dissociative electron attachment to gas-phase GeF4(NH3) giving GeF3(NH3)⁻ (a weakly bound complex of fragments) + F by PBE0-D3(BJ)//ωB97X-D3(BJ) (remark: not checked against measurements) => thermodynamic energy threshold E_thr at 0 K 1.83 eV
gas-phase dissociative electron attachment e⁻ + Zr(MeCp)Me(OMe) → Zr(MeCp)(OMe) + CH3⁻ by r2SCAN-D4//ωB97X-D3(BJ) (remark: not checked against measurements) => thermodynamic energy threshold E_thr at 0 K 2.91 eV
the gas-phase dissociative electron attachment e⁻ + CClBr3 → CBr3⁻ + Cl by ωB97M-V//ωB97X-D3(BJ) (remark: not checked against measurements) => thermodynamic energy threshold E_thr at 0 K 0.66 eV
reaction Al(O)H(g) + e⁻ → AlH⁺(g) + O(g) + 2e⁻ by B2GP-PLYP-D3(BJ)//ωB97X-D3(BJ) (remark: not checked against measurements) => thermodynamic energy threshold E_thr at 0 K 13.37 eV
reaction ScH3(g) + e⁻ → ScH2⁺(g) + H(g) + 2e⁻ by B2GP-PLYP-D3(BJ)//ωB97X-D3(BJ) (remark: not checked against measurements; a ground state's spin is unsure) => thermodynamic energy threshold E_thr at 0 K 9.68 eV
the gas-phase dissociative electron attachment e⁻ + SiFClI2 → SiFClI + I⁻ by ωB97M-V//ωB97X-D3(BJ) (remark: not checked against measurements) => thermodynamic energy threshold E_thr at 0 K 0.14 eV
gas-phase ion-pair formation e⁻ + Ta(NMe2) → Ta⁺ + NMe2⁻ + e⁻ by r2SCAN-D4//ωB97X-D3(BJ) (remark: not checked against measurements; an atom's spin-orbit lowering may be too small) => thermodynamic energy threshold E_thr at 0 K 10.55 eV
gas-phase dissociative electron attachment e⁻ + Mo(NtBu)H2 → Mo(NtBu)H + H⁻ by ωB97M-V//ωB97X-D3(BJ) (remark: not checked against measurements) => thermodynamic energy threshold E_thr at 0 K 2.08 eV
the gas-phase dissociative electron attachment e⁻ + SnMe3(NSi2H6) → SnMe2(NSi2H6) + CH3⁻ by PBE0-D3(BJ)//ωB97X-D3(BJ) (remark: not checked against measurements) => thermodynamic energy threshold E_thr at 0 K 2.95 eV
gas-phase dissociative ionization e⁻ + B(allyl)Me2 → BMe2 + allyl⁺ + 2 e⁻ by CCSD(T)//ωB97X-D3(BJ) (remark: not checked against measurements) => thermodynamic energy threshold E_thr at 0 K 11.84 eV
gas-phase dissociative electron attachment e⁻ + HfCl4(OMe2) → HfCl4⁻ + Me2O by PBE0-D3(BJ)//ωB97X-D3(BJ) (remark: not checked against measurements) => thermodynamic energy threshold E_thr at 0 K -0.43 eV
gas-phase negative ion formation via e⁻ + BCl(PH3) → B(PH3) + Cl⁻ by PBE0-D3(BJ)//ωB97X-D3(BJ) (remark: not checked against measurements; a ground state's spin is unsure; the neutral has a lower form) => thermodynamic energy threshold E_thr at 0 K 1.13 eV
gas-phase dissociative electron attachment e⁻ + AlMe2(iBu) → AlMe2⁻ + iBu by r2SCAN-D4//ωB97X-D3(BJ) (remark: not checked against measurements) => thermodynamic energy threshold E_thr at 0 K 2.34 eV
the gas-phase dissociative ionization e⁻ + PCl2(NEtMe) → PCl2 + NEtMe⁺ (rearranged) + 2 e⁻ by B2GP-PLYP-D3(BJ)//ωB97X-D3(BJ) (remark: not checked against measurements) => thermodynamic energy threshold E_thr at 0 K 8.25 eV
gas-phase dissociative ionization e⁻ + GaMe3(PMe3) → GaMe2(PMe3) + CH3⁺ + 2 e⁻ by B2GP-PLYP-D3(BJ)//ωB97X-D3(BJ) (remark: not checked against measurements) => thermodynamic energy threshold E_thr at 0 K 12.99 eV
gas-phase dissociative ionization e⁻ + ZrCl(NMe2)2 → Zr(NMe2)2 + Cl⁺ + 2 e⁻ by r2SCAN-D4//ωB97X-D3(BJ) (remark: not checked against measurements; a ground state's spin is unsure) => thermodynamic energy threshold E_thr at 0 K 18.52 eV